DFT results

Formula, Space group, Method, Bulk modulus [GPa]
monoclinic CaGe4O9, "C2, No. 5", r2SCAN meta-GGA, 127
SrLa2Mn6Ge6, I4/mmm, r2SCAN meta-GGA, 72
trigonal YGaTeO6, "P-31c, No. 163", r2SCAN meta-GGA, 161
Sc2RhGa, Fm-3m, r2SCAN meta-GGA, 116
tetragonal La2SnO, "P4/nmm, No. 129", r2SCAN meta-GGA, 68
monoclinic Ca7Ge3N2, "C2/m, No. 12", r2SCAN meta-GGA, 52
monoclinic CuNiV4O12, "C2, No. 5", r²SCAN+U, 73
monoclinic Ac3Zn2Si4, "C2/m, No. 12", r²SCAN+rVV10, 81